Calculated properties

Crystal  Space group  Case  Functional  Remark  Surface formation energy [J m-2]
HfInAgS3  Cmcm  (010) surface, 7.5 Å slab  DFT-r2SCAN  doubtful: it includes the strain energy of another functional's geometry  0.35